First-principles data

| formula | system | theory | remark | ¹⁷O C_Q [MHz] | η_Q |
|---|---|---|---|---|---|
| amorphous InGaZnO4 (cooled at 3 K/ps) | O atom (bonded to 2 In, 1 Ga and 1 Zn; 3.01 Å from the defect) at an O vacancy holding two H (charge 0; as two H on metals; the missing O was bonded to 2 In and 1 Ga; nearest metals Ga at 1.9 Å, In at 2.0 Å, In at 2.5 Å, Zn at 3.1 Å and Ga at 3.4 Å) | DFT (r2SCAN) | such values missed their lab check; a learned potential made the glass | 3.10 | 0.83 |